First-principles data

Q: What does optB88-vdW//r2SCAN+rVV10 give for an inhibitor layer of methoxytrimethylsilane (bound by SiMe3(OMe) + H* → SiC3H9* + CH4O) on amorphous HfO$_{2}$ with 6.7 OH/nm² (A = 1.19 nm² per cell) (remark: r2SCAN+rVV10 missed its lab check on layers' densities and losses; one patch of a glass that a learned potential made)?
A: The reaction energy per added molecule from 0 to 0.8 per nm² is -0.48 eV, the reaction energy per added molecule from 0.8 to 1.7 per nm² is -0.58 eV, the reaction energy per added molecule from 1.7 to 2.5 per nm² is -0.27 eV and the reaction energy per added molecule from 2.5 to 3.3 per nm² is -0.07 eV.

Q: What does r2SCAN give for substitutional Sn on the Ti site in titanium nitride (remark: not checked against measurements)?
A: The diagonal component of the isotropic elastic dipole tensor, P$_{11}$ = P$_{22}$ = P$_{33}$ (positive for lattice expansion) is 12.5 eV.

Task: estimate the r2SCAN result for an O atom (bonded to 1 In, 1 Ga and 1 Zn; 2.65 Å from the defect) at an O vacancy holding two H (charge +2; as one H on metal and a hydroxyl; the missing O was bonded to 2 In and 1 Zn; nearest metals In at 1.9 Å, Zn at 2.3 Å, In at 2.6 Å, Ga at 2.9 Å and Ga at 3.3 Å) in amorphous mixed oxide of indium, gallium and zinc in the atomic proportions 3:2:1 (remark: such values missed their lab check; a learned potential made the glass).
Answer: ¹⁷O NMR quadrupolar coupling parameter C_Q 3.76 MHz and quadrupolar asymmetry parameter η$_{Q}$ 0.74

Task: estimate the r2SCAN+rVV10 result for w-Ga$_{0.75}$Sc$_{0.25}$N:Gd with Gd at 16.7% of cation sites (fully relaxed, single Ga$_{28}$Sc$_{12}$Gd$_{8}$N$_{48}$ SQS, single domain) (remark: this method missed its lab check).
Answer: piezoelectric strain constant d$_{33}$ 20.8 pm/V, piezoelectric strain constant d$_{31}$ -8.3 pm/V, piezoelectric strain constant d$_{15}$ -4.4 pm/V and d33,f (clamped film, along c) 10.72 pm/V

Q: What does ωB97M-V//ωB97X-D3(BJ) give for the gas-phase dissociative ionization e⁻ + PtCp(OH) → PtCp⁺ + OH + 2 e⁻ (remark: not checked against measurements; a ground state's spin is unsure)?
A: The thermochemical onset at 0 K is 10.76 eV.

Q: What does rev-vdW-DF2 on r2SCAN+rVV10 geometries give for one HCl molecule in low-density SiO$_{2}$ glass (remark: not checked against measurements; the glass is a bond-switching model; in some cells the top is approximate, as no saddle converged)?
A: The median E$_{a}$ for permeation (highest transition state on the easiest route through the glass vs. the free gas, n = 5 cells) is 0.01 eV and the median percolation barrier for diffusion through 5 glass cells, each measured from its deepest site is 0.38 eV.

Task: estimate the RPBE//rev-vdW-DF2 result for the surface reaction cyclo[BBB](ads) → BBB(ads) on Mo(110).
Answer: forward barrier E$_{a}$,fwd, referenced to the adsorbed reactant 0.09 eV

Q: What does DD-RSH-CAM give for substitutional Mn on the W site in 2H-tungsten disulfide (space group P6$_{3}$/mmc)?
A: The nearest-neighbour distance d$_{NN}$ of Mn (neighbour: S), charge 0 is 2.35 Å, the manganese displacement from the lattice site in the 0 charge state is 0.06 Å, the nearest-neighbour distance d$_{NN}$ of Mn (neighbour: S), charge -1 is 2.46 Å, the manganese displacement from the lattice site in the -1 charge state is 0.01 Å, the nearest-neighbour distance d$_{NN}$ of Mn (neighbour: S), charge -2 is 2.33 Å and the manganese displacement from the lattice site in the -2 charge state is 0.20 Å.

Task: estimate the ωB97X-D3(BJ) result for gaseous NbFCl3⁺ (singlet, cation of: trichlorofluoroniobium).
Answer: Hirshfeld charge on Nb 1.00 e, Hirshfeld charge on F -0.13 e and Hirshfeld partial charge on each chlorine atom 0.04 e

Task: estimate the r2SCAN on r2SCAN+rVV10 geometries result for a free-standing (110) film of 6 cation layers cut from tetragonal (P42/nmc) ZrO2 (indexed on a 3.6 × 3.6 × 5.2 Å cell, with 2 × (O added as a peroxide) on each face per 26 Å² cell) (remark: not checked against measurements).
Answer: γ$_{surf}$ (mean of both faces, relative to the crystal and free O2 at 0 K) 1.86 J/m2, total energy referenced to the bulk monoclinic (P21/c) crystal and isolated O$_{2}$ molecules at T = 0 K 591.0 meV per cation, bulk energy of the parent phase with respect to monoclinic P21/c bulk 79.8 meV per cation, peroxide formation energy per added O, referenced to the clean slab and O$_{2}$ (negative = exothermic) -0.014 eV and vacuum-level difference ΔE$_{vac}$ between the two sides (absolute value) 0.01 eV

Q: What does HSE06 on r2SCAN geometries give for an O atom (neighbours In at 2.07 Å (which has 6 O), In at 2.07 Å (4 O), In at 2.17 Å (6 O); 3.09 Å from the defect) at an O vacancy (charge +1; the missing O was bonded to 1 In, 1 Ga and 2 Zn; nearest metals Ga at 1.9 Å, In at 2.2 Å, Zn at 2.4 Å, Zn at 2.6 Å and Ga at 3.4 Å) in a-InGaZnO$_{4}$ (cooling rate 270 K/ps) (remark: a learned potential made the glass; this form is never the stable one in HSE06)?
A: The integrated s spin density within the atom's PAW sphere is 0.004 electrons and the p component of the local spin magnetization in the PAW sphere is 0.042 electrons.

Task: estimate the transition-state theory on r2SCAN+rVV10 result for a single Ir adatom on Cu(100) under 3% of biaxial compression (remark: not checked against measurements).
Answer: adatom hop rate per path along the easy diffusion direction at 25 °C 2.7e-05 s⁻¹, adatom hop rate per path along the easy diffusion direction at 100 °C 0.071 s⁻¹, adatom hop rate per path along the easy diffusion direction at 250 °C 570 s⁻¹ and adatom hop rate per path along the easy diffusion direction at 400 °C 83000 s⁻¹